Simulation summary

Calculations on FNO on an otherwise clean Cu(111) surface (coverage 1.14 per nm², reacted: split into F (on Cu) and NO (on Cu), 1 F-N bond opened) with vdW-DF2 (remark: the same calculation in r2SCAN+rVV10 missed its lab check) yield a reactive adsorption energy E_ads vs. gas-phase adsorbate (more negative = stronger binding) of -1.68 eV.

With RPBE//r2SCAN+rVV10, we obtain for the etch step (*Ge)(*Si)GeCl2 + Cl2(g) → (*Si)GeCl3 + *GeCl (Cl2 breaking the Ge-Ge back bond; once the site has reacted with 1 Cl2) on Si0.5Ge0.5(100)-2×1 with one Cl saturating the dangling bond of each dimer atom (at the Ge that starts bonded to Cl at 2.18, Cl at 2.27, Si at 2.44 and Ge at 2.52 Å, whose 2.52 Å bond breaks, 1.22 nm² cell) (remark: r2SCAN+rVV10 missed its lab check on barriers; a lower path may exist; includes the strain of a crowded layer; one random arrangement of the alloy) a barrier height ΔE‡ above the adsorbed pre-reaction complex of 0.84 eV, an ETS (relative to separated reactants) of 1.32 eV, a reverse activation energy of 1.87 eV and an effective barrier (largest energy rise from an earlier to a later state along the pathway) of 1.32 eV.